Calculations on Sn-alloyed BaTiO₃ perovskite with 6 Sn on the Ti sublattice per 8 formula units (one quasi-random cell, stress-free, space group P4mm) with r²SCAN+rVV10 (remark: not checked against measurements) yield a largest oxygen shift from the ideal position of 0.09 Å.